| Compound | Theory | BO_Mayer(Nb–H) of the new bond in the product |
|---|---|---|
| gas-phase oxidative addition NbCp(CO)3 + NH3 → NbH(NH2)Cp(CO)3 | ωB97X-D3(BJ) | 0.89 |